Simulation summary

- HfZr2Ti5N4 (Amm2): LDA (remark: doubtful: it includes the strain energy of another functional's geometry) energy relative to the composition-weighted average of Zr3Ti5N4 and Hf3Ti5N4 in their Amm2 forms -0.163 meV/atom